Simulation summary

Q: What does mBEEF give for Hf3 S2 Se1 Te3 in R3 (remark: doubtful: it includes the strain energy of another functional's geometry)?
A: The formation energy per atom is -1.23 eV/atom.

Q: What does DFT-PBEsol give for Cl5 O1 Rb2 W1 in I4mm (uniaxially strained by +1.5% along [001])?
A: The theoretical bandgap energy is 0.00 eV.

Task: estimate the EV93 result for InB4PSb2As2 in P1.
Answer: harmonic mean of the directional hole effective masses 0.244 m_0

Task: estimate the HISS+SOC result for Bi2 O8 Sr3 in R-3m (remark: without LO-TO splitting).
Answer: highest optical phonon frequency at Γ 786 1/cm